First-principles data

At the LDA level, the P_Se defect (next to 1 Ga and 3 V) in GaCoV3Se8 in R3m, No. 160 (on 1 of 16 sublattice sites) shows a net μ_spin per cell of 5.728 μB and a largest local magnetic moment (spin contribution) of 1.121 μB.

According to LDA+U, Cu substituting for Si in reidite (ZrSiO4) in I41/a (1 in 4) has a net μ_spin per cell of 1 μB and a largest local magnetic moment (spin contribution) of 0.164 μB.

At the GGA-PBEsol level, the W_Ru defect (site 1 of 3) in high-temperature Ru2Ge3 (on 1 of 16 sublattice sites) (remark: doubtful: the moment doesn't fit the electron count, so bands are partly filled on this k-mesh) shows a net μ_spin per cell of 1.654 μB and a largest local magnetic moment (spin contribution) of 0.480 μB.

At the rVV10 level, the neutral V_In defect (site 7 of 7) in GaIn7Se8 in P3m1, No. 156 (simulation box of 48 atoms) (remark: doubtful) shows a net μ_spin per cell of 0.333 μB and a largest local magnetic moment (spin contribution) of 0.023 μB.

At the LDA level, the B_Ge defect in spinel Ni2GeO4 (on 1 of 4 sublattice sites) shows a net μ_spin per cell of 17 μB and a largest local magnetic moment (spin contribution) of 1.563 μB.

At the r²SCAN level, La substituting for Er in Cs2NaErCl6 in Fm-3m (1 in 4) shows a net μ_spin per cell of 9 μB and a largest local magnetic moment (spin contribution) of 2.958 μB.

According to DD-RSH-CAM, the Te_I defect in HgCu2Br3I in P1, No. 1 (on 1 of 5 sublattice sites) has a net μ_spin per cell of 1 μB and a largest local magnetic moment (spin contribution) of 0.290 μB.

At the r²SCAN level, the neutral V_Mg defect in FeMgLiO3 in C2, No. 5 (simulation box of 36 atoms) shows a net μ_spin per cell of 2 μB and a largest local magnetic moment (spin contribution) of 3.989 μB.

At the GGA-PBEsol level, the N_O defect (1-fold site) in a sheet of W2ZrO8 (on 1 of 24 sublattice sites) shows a net μ_spin per cell of 1 μB and a largest local magnetic moment (spin contribution) of 0.555 μB.

At the GGA-PBEsol level, the Sn_Mo defect in 2H-MoSe2 (on 1 of 8 sublattice sites) (remark: doubtful: the moment doesn't fit the electron count, so bands are partly filled on this k-mesh) shows a net μ_spin per cell of 1.25 μB and a largest local magnetic moment (spin contribution) of 0.328 μB.

According to r²SCAN, the P_O defect (site 1 of 3) in BiBO3 in P21/c, No. 14 (on 1 of 24 sublattice sites) has a net μ_spin per cell of 1 μB and a largest local magnetic moment (spin contribution) of 0.294 μB.

At the GGA-PBEsol level, the neutral H_i defect in InBaLiCl6 in P312, No. 149 (simulation box of 27 atoms) shows a net μ_spin per cell of 1 μB and a largest local magnetic moment (spin contribution) of 0.324 μB.

At the BLYP level, Zn substituting for Nb in fergusonite YNbO4 in C2/c (1 in 4) shows a net μ_spin per cell of 3 μB and a largest local magnetic moment (spin contribution) of 0.745 μB.

According to MVS, the Br_O defect (2-fold site) in BaSi4O9 in P-6c2, No. 188 (on 1 of 18 sublattice sites) has a net μ_spin per cell of 1.003 μB and a largest local magnetic moment (spin contribution) of 0.203 μB.

According to r²SCAN, the neutral V_Ta defect (site 1 of 2) in Ta2ScYO8 in P2, No. 3 (simulation box of 24 atoms) has a net μ_spin per cell of 5 μB and a largest local magnetic moment (spin contribution) of 0.784 μB.

At the r²SCAN level, the Ag_Ni defect in NiRh3 in Pm-3m, No. 221 (on 1 of 8 sublattice sites) (remark: doubtful) shows a net μ_spin per cell of 19.63 μB.

According to r²SCAN, the neutral H_i defect in UMgBa2O6 in Fm-3m, No. 225 (simulation box of 40 atoms) has a net μ_spin per cell of 1 μB and a largest local magnetic moment (spin contribution) of 0.605 μB.

According to r2SCAN+rVV10, the neutral V_Sr defect in TaCrSr2O6 in I4/m, No. 87 (simulation box of 30 atoms) (remark: not the ground state) has a net μ_spin per cell of 7 μB.

At the r2SCAN+rVV10 level, the neutral V_S defect (site 3 of 5) in MoW2S5Te in P3m1, No. 156 (simulation box of 36 atoms) shows a net μ_spin per cell of 0.079 μB and a largest local magnetic moment (spin contribution) of 0.026 μB.

At the GGA-PBEsol level, the Co_C defect in CN in Pnnm, No. 58 (on 1 of 16 sublattice sites) shows a net μ_spin per cell of 1 μB and a largest local magnetic moment (spin contribution) of 0.541 μB.

According to HSE, Sb substituting for Cr in L12 CrPt3 in Pm-3m (1 in 8) (remark: doubtful) has a net μ_spin per cell of 24.21 μB.

At the r2SCAN+D3(BJ) level, the neutral V_N defect (next to 4 Al) in Al2GaN3 in I-4m2, No. 119 (simulation box of 54 atoms) shows a net μ_spin per cell of 1 μB and a largest local magnetic moment (spin contribution) of 0.037 μB.

According to r2SCAN+rVV10, Mn substituting for Cr in CrVMoO7 in P-1 (1 in 4) has a net μ_spin per cell of 13 μB and a largest local magnetic moment (spin contribution) of 3.397 μB.

At the r2SCAN+rVV10 level, Zn substituting for Co in Rb2AgCoCl6 in Fm-3m (1 in 4) shows a net μ_spin per cell of 5 μB and a largest local magnetic moment (spin contribution) of 2.031 μB.